First-principles data

* cubic Laves phase HfCr2: DFT-r2SCAN ΔH_f 0.10 eV atom⁻¹
* AlGaTe2 (space group P4/nmm, no. 129), SL with (m, n) = (4, 4): DFT-r2SCAN ΔH_f -0.23 eV atom⁻¹